DFT results

Q: What does ωB97M(2) with measured sublimation enthalpies give for the reaction MoCp(CO)2(NO)(g) + 1/12 N2H4(g) → Mo(s) + 5/6 CpH(g) + 17/6 CO(g) + 7/12 N2(g) + 1/6 H2O(g) (remark: the same calculation in ωB97M-V missed its lab check)?
A: The ΔH$_{rxn}$(298 K) is 0.05 eV.